Crystal & Symmetry & System & Functional & Surface energy [J/m2] \\
\hline
KGdS2(10-14) surface & R-3m & - & r2SCAN meta-GGA & 0.44 \\
LiAl3(0001) surface & R-3m & - & DFT (PBEsol) & 0.84 \\
XeF2(110) surface & I4/mmm & - & r2SCAN+rVV10 & 0.15 \\
Rb2Ag5Au5 & Pmmm & (110) surface & r2SCAN meta-GGA & 0.68 \\